{"compound": "InSbSe", "space_group": "Pm", "method": "r²SCAN", "ε∞ (r2SCAN)": 7.80}
{"compound": "CdIn4P4S", "space_group": "R3m, no. 160", "method": "r²SCAN", "ε∞ (r2SCAN)": 8.84}